Simulation summary

With SCAN, we obtain for a sheet of Ga2S3 an ionization potential of 6.89 eV.

With HSE06@PBE, we obtain for WSeTe (P63mc) (-1.5% biaxial strain in the (0001) plane) a calculated smallest direct gap of 1.827 eV.

With GGA-PBE, we obtain for NiRhFe2 (P4/mmm, no. 123) a density of 9.044 g/cm³, a mean distance to the nearest neighbour of 2.522 Å, a lattice constant a of 3.019 Å, a lattice constant c of 11.01 Å and a mean distance from the Rh site to its 14 nearest neighbours of 2.762 Å.

With DFT-LDA, we obtain for Al2Cr2MoNbC2 (P3m1, no. 156) a volume of 12.1 Å³ per atom.

With PBE+U, we obtain for AlNiLiF6 (P321, no. 150) a lattice constant a of 8.446 Å and a lattice constant c of 4.563 Å.

Calculations on a sheet of W2Mo2S5Se3 with MS2 yield a mean electron effective mass of 0.40 electron masses.

With HSE06@PBE, we obtain for a 2D form of NbAgCl6 (same cell size and shape as NaNbCl6) a calculated smallest direct gap of 3.225 eV.

With GGA-PBEsol, we obtain for sidorenkite (MnNa3CPO7) (under uniaxial strain of +2% in the [001] direction, other dimensions fixed) a largest spin moment on one atom of 4.478 μB, an energy relative to the unstrained cell of 1.627 meV/atom and a uniaxial stress, positive in tension of 2.550 GPa.

Calculations on PtHgIn (P3m1) (-2.4% biaxial strain in the (0001) plane) with r2SCAN meta-GGA yield a strain normal to the (0001) plane of 3.079 %.

With MACE-MPA-0 (machine-learned potential), we obtain for NbVO4 (I-4m2, no. 119) ((001)-plane biaxial strain: -1%) a volume of 12.9 Å³ per atom.

Calculations on Ge2SSe (Pmn2_1, no. 31) (1.5 GPa) with rVV10 yield a lattice constant a of 3.821 Å, a lattice constant b of 10.80 Å, a lattice constant c of 4.367 Å, a density of 4.724 g/cm³, a mean distance to the nearest neighbour of 2.531 Å and a shortest distance from S to its first shell of neighbours of 2.466 Å.

Calculations on TiSi2C3 (P3m1, no. 156) with PET-OMat-S (machine-learned potential) yield a bulk modulus of 184 GPa.

Calculations on 1T-RhTe2 (P-3m1, no. 164) ((0001)-plane biaxial strain: -1.2%) with GGA-PBEsol yield a strain normal to the (0001) plane of 1.399 %.

With GGA-PBE, we obtain for Mo3WN4 (C2/m, no. 12) a density of states within about 0.2 eV of the Fermi level of 0.456 states/eV per atom, a shear modulus (Hill average) of 226.6 GPa, a Young's modulus (Hill average) of 560.3 GPa, a Poisson's ratio (Hill average) of 0.237, a longitudinal speed of sound in a polycrystal of 7.782 km/s and a transverse speed of sound in a polycrystal of 4.571 km/s.

With PBE0, we obtain for TiZrHfO6 (P3m1, no. 156) a calculated smallest direct gap of 4.203 eV.

Calculations on chalcopyrite AlAgTe2 ((001)-plane biaxial strain: +1.6%) with GGA-PBE (remark: doubtful) yield a static dielectric constant of 11.1.